Calculated properties

With r2SCAN on HSE06 geometries, we obtain for the Ge_Si-V_N associate in beta-Si3N4 (charge 0, spin 1/2, on the N site with 3 Si at a mean 1.73 Å, about Cs symmetry, nucleus: Ge with 3 N at 1.90 to 1.95 Å, part of the defect, 2.71 Å from the atom with the most spin) a ⁷³Ge NQCC (eQV_zz/h) of 30.5 MHz and a N↑ − N↓ in the atom's Voronoi cell of 0.083 electrons.
With LDA, we obtain for tetragonal P42/nmc ZrO2 with Si substituting 6.25% of the cations (in-plane cell vectors of the polar phase's (001) plane scaled by 0% biaxial strain, own orientation of lowest energy, one special quasi-random Zr30Si2O64 cell) (remark: the same calculation in r2SCAN+rVV10 missed its lab check; the tetragonal cell is distorted, and is tetragonal only on average) a relative energy ΔE (vs. monoclinic film) of -28.3 meV per formula unit.
With r2SCAN+rVV10, we obtain for EtOH adsorbed on amorphous HfO2 with 6.7 OH per nm² (intact molecule, surface coverage 0.84 nm^-2) (remark: one small patch, and a learned potential made the glass) a minimum O-Hf distance between adsorbate O and surface Hf of 2.40 Å, a largest change in C-O bond length on adsorption of 0.019 Å and a largest change in O-H bond length on adsorption of 0.012 Å.
With r2SCAN, we obtain for an O atom (bonded to 2 In and 2 Zn; 3.16 Å from the defect) at an O vacancy (charge 0; the missing O was bonded to 3 In and 1 Zn; nearest metals Zn at 1.5 Å, In at 2.0 Å, In at 2.4 Å, In at 2.7 Å and In at 3.4 Å) in amorphous In-Ga-Zn-O (In:Ga:Zn = 3:1:2) (remark: not checked against measurements; a learned potential made the glass; includes a lasting rearrangement of the glass; with the core hole its sign may differ) an initial-state O 1s core-level shift (CLS) from the mean O binding energy in the defect-free film of -0.30 eV and an initial-state contribution to the O 1s binding energy shift, referenced to the same atom with no defect present of -0.09 eV.
Calculations on gaseous Si3Cl8 (name: octachlorotrisilane) with PBE0-D3(BJ)//ωB97X-D3(BJ) (remark: this method's mean absolute error is over its lab check's limit) yield an adiabatic electron affinity EA_ad of 1.68 eV.
With r2SCAN, we obtain for the Mo_In defect in c-In2O3 (at the In site with 6 O neighbors (average distance 2.19 Å), spin moment 1 μB in the +2 charge state and 2 μB in the +1 charge state, with the +2 charge state in a metastable structure) (remark: from an extrapolated curve; such values missed their lab check) a Franck–Condon relaxation energy in charge state +1 after a vertical transition from charge state +2 of 0.70 eV and a S (q = +1, from the q = +2 geometry) of 13.
With RPBE on rescaled r2SCAN geometries, we obtain for the Ru_Cu–Cl_Cu defect pair in Cu [#225] (108-site cell, d_pair = 4.49 Å, site-to-site distance 4.37 Å, 2 host neighbors in common) (remark: the same calculation in r2SCAN missed its lab check on indium's pairs in Cu and Ag; the interaction reaches far, so further shells and periodic images may matter) a binding energy (positive for attraction) of 0.070 eV.
Calculations on the reaction MgCl2(PMe3)* + 2 H* (on O) → Mg vacancy holding 2 H + MgCl2(PMe3)(g) at a top Mg atom (originally bonded to 5 O) on clean MgO(100) (in-plane supercell area: 1.41 nm2) with ωB97M-V//r2SCAN+rVV10 (remark: not checked against measurements; a state may be metastable) yield an energy cost of releasing the etch product from the surface into the gas phase of 3.15 eV.